Calculated properties

trigonal ordered Sr0.5Ca0.5ZnSi (P-3m1); r²SCAN; density of states within about 0.2 eV of the Fermi level: 0.182 states/eV per atom; Drude plasma energy (mean over directions): 1.526 eV; Drude plasma energy (in the basal plane): 1.743 eV; Drude plasma energy (along c): 0.951 eV; resistivity times mean free path, ρλ (mean over directions): 83.89 10⁻¹⁶ Ω m²; resistivity times mean free path, ρλ (in the basal plane): 70.49 10⁻¹⁶ Ω m²
tetragonal CuGeTi (P4/nmm); HSE; density of states within about 0.2 eV of the Fermi level: 0.348 states/eV per atom